DFT results

[transition-state theory on rev-vdW-DF2//r2SCAN+rVV10 (no better than guessing on published processes)] TiN(111), with a full layer of NH in the places of the next N versus methylated amorphous SiO2 (a model of SiOCH), with 2.8 Si-CH3 and 1.4 OH per nm², initial uptake of bis(ethylcyclopentadienyl)ruthenium with no inhibitor, P_prec = 10 Pa (remark: this method missed its lab check on sticking probabilities; first steps on ideal surfaces, not a film's selectivity; one patch of a glass that a learned potential made; the limits are for a further step that takes 1 s or no time; the slab may have a lower form; this approach missed its lab check on selectivity; uptake on NH-covered TiN may be too low; uptake on SiOCH may be too high): lower limit of log10 of the uptake rate on NH-covered TiN over that on SiOCH (150 °C) = -11.0, upper limit of log10 of the uptake rate on NH-covered TiN over that on SiOCH (150 °C) = -8.1